First-principles data

1. NbW3S4Se4 in Pm, +0.75% uniaxial strain along [010]: PBE+D3(BJ) density of states within about 0.4 eV of the Fermi level 0.251 states/eV per atom, energy relative to the unstrained cell 0.606 meV/atom, uniaxial stress, positive in tension 1.441 GPa
2. NbWMo2S8 in Pmm2, +4.5% [100]/[001] shear strain: r2SCAN+rVV10 density of states within about 0.4 eV of the Fermi level 0.270 states/eV per atom